* β-SeO₂: DD-r²SCANH with spin-orbit coupling excess of the least direct gap over the band gap by DD-r2SCANH 0.24 eV
* monoclinic ScSiO₂N (No. 12): DD-r²SCANH excess of the least direct gap over the band gap by DD-r2SCANH 0.02 eV
* wolframite-type ScTaO₄: DD-r²SCANH with spin-orbit coupling excess of the least direct gap over the band gap by DD-r2SCANH 0.00 eV
* orthorhombic BeAlSnP₃ (No. 44): DD-r²SCANH with spin-orbit coupling excess of the least direct gap over the band gap by DD-r2SCANH 0.21 eV
* Cs2AgTaTe4 (C2): DD-r²SCANH with spin-orbit coupling excess of the least direct gap over the band gap by DD-r2SCANH 0.17 eV
* CdBe3Se4 (Pmn21): DD-r²SCANH with spin-orbit coupling excess of the least direct gap over the band gap by DD-r2SCANH 0.00 eV
* rhombohedral ordered Mg₀.₈Hg₀.₂S (No. 160): DD-r²SCANH with spin-orbit coupling excess of the least direct gap over the band gap by DD-r2SCANH 0.00 eV
* orthorhombic MgZn₂O₃ (No. 44): DD-r²SCANH with spin-orbit coupling excess of the least direct gap over the band gap by DD-r2SCANH 0.00 eV
* orthorhombic LiAg₂VS₄ (No. 31): DD-r²SCANH with spin-orbit coupling excess of the least direct gap over the band gap by DD-r2SCANH 0.31 eV
* orthorhombic LiZnInAsP (No. 25): DD-r²SCANH with spin-orbit coupling excess of the least direct gap over the band gap by DD-r2SCANH 0.00 eV
* TaSbO5 (P-1): DD-r²SCANH with spin-orbit coupling excess of the least direct gap over the band gap by DD-r2SCANH 0.16 eV
* orthorhombic Cs₄OF₂ (No. 65): DD-r²SCANH with spin-orbit coupling excess of the least direct gap over the band gap by DD-r2SCANH 0.26 eV